First-principles data

K2Cu4Te3 in P-62m, no. 189 / r2SCAN+rVV10 / formation enthalpy: -0.37 eV/atom
BaRh4P4 in P4/mmm, no. 123 / r2SCAN+rVV10 / formation enthalpy: -0.88 eV/atom